Computed values

an O vacancy with added 2 F near the interface of amorphous Al2O3 on bixbyite In2O3(001), 2.4 Å into the bixbyite In2O3 from interface 1; HSE06 (remark: one site in one model; shallow levels aren't counted); stable charge across the gap of bixbyite In2O3: 0.00 e